Calculated properties

[rev-vdW-DF2//r²SCAN+rVV10] otherwise H-covered Ge(001)-2×1, reaction CH3* + H* → CH4(g) (recombinative desorption) at neighbouring atoms of two dimers in one row (Ge-CH3 and Sn-H), 2.56 nm² cell (remark: r2SCAN+rVV10 missed its lab check on barriers): activation energy = 1.94 eV, reverse activation energy from the adsorbed products = 1.61 eV
[DFT-HSE06] wurtzite aluminum nitride, boron-beryllium pair (B_Al–Be_Al), charge 0, spin 1/2, about C1 symmetry, nucleus: B with 4 N at 1.60 to 1.67 Å, part of the defect, 1.6 Å from the atom with the most spin (remark: in a test radical the isotropic part was over 25% off the all-electron value): ¹¹B Fermi contact term A_iso = -22.7 MHz, ¹¹B anisotropic hyperfine constant b (A∥ = a + 2b) = 2.56 MHz
[r²SCAN+rVV10] SrTiO3 (amorphous), reaction Sr-O + H2 → Sr-H + H-O of one molecule with one Sr-O bond, one Sr–O bond (2.55 Å, chosen for a low saddle-point energy), Sr under attack 8-fold coordinated by O, leaving O shared by 2 Ti and 2 Sr at 99°, 118° and 155° to the bond (remark: not checked against measurements; a learned potential made the glass; other bonds change too; the search is unsure in glasses with a metal): pre-reaction complex (PRC) formation energy from the free gas molecule and the empty glass host = 0.30 eV
[DFT (LDA)] lithium- and scandium-codoped wurtzite ZnO, with 8.33% and 8.33% of cation sites occupied, respectively, zero stress, single Zn40Li4Sc4O48 SQS, homogeneous polarization switching via the nonpolar h-BN-like phase (remark: the same calculation in r2SCAN+rVV10 missed its lab check; real films switch at far lower fields): homogeneous-switching coercive field from the path's steepest slope, forward = 10.8 MV/cm, homogeneous-switching coercive field from the path's steepest slope, backward = 9.8 MV/cm